With HSE06, we obtain for Li_Cu in Rh4CuAl3 (Pmmm, No. 47) (substituted fraction x = 1/4) a density of states within about 0.4 eV of the Fermi level of 0.267 states/eV per atom.

Calculations on Al3In2GaSe6 (Cm) with HSE06+D3 yield a computed band gap of 2.1 eV.

With HSEsol, we obtain for Ir4Cu (I4/m) a density of states within about 0.2 eV of the Fermi level of 0.649 states/eV per atom.

Calculations on IrPt4Pd3 (I4/mmm, No. 139) with LDA yield a density of states within about 0.2 eV of the Fermi level of 1.565 states/eV per atom.

Calculations on Hf_Ca in Ca2LaAl9 (R-3m, No. 166) (substituted fraction x = 1/8) with r²SCAN yield a substitution energy of 0.5 eV.

With GAM, we obtain for a sheet of ordered InSe0.75S0.25 (remark: doubtful) an ionization energy of 6.0 eV.

With PBEsol, we obtain for a (100)-oriented surface of ScRuPtSn (I-4m2, No. 119) (8.6 Å thick film) a density of states within about 0.2 eV of the Fermi level of 0.488 states/eV per atom.

Calculations on Hg_In (site 2 of 3) in In3Al5P6As2 (Pm, No. 6) (substituted fraction x = 1/6) with PBEsol yield a substitution energy of 1.4 eV.

With r²SCAN, we obtain for a (110)-oriented surface of L-Mg2NF (8.9 Å thick film) a surface energy of 2.3 J/m².

Calculations on a (11-20)-oriented surface of In5N3As2 (R-3m, No. 166) (5.2 Å thick film) with r²SCAN yield an electron affinity of 3.9 eV.

Calculations on the (110) surface of IrRhZnSn (F-43m) (4.4 Å film) with MACE-MPA-0 (machine-learned potential) yield a surface energy of 1.2 J/m².

With MACE-MPA-0 (machine-learned potential), we obtain for CoNi2Se4 (C2/m) a volume of 17 Å³ per atom.